formula & symmetry & case & theory & frequency of the lowest Γ-point optical mode (negative values denote imaginary frequencies) [cm⁻¹] \\
\hline
RbLi2SbBr6 & R-3 & -1.6% biaxial strain in the (0001) plane & vdW-DF-cx & 41.12 \\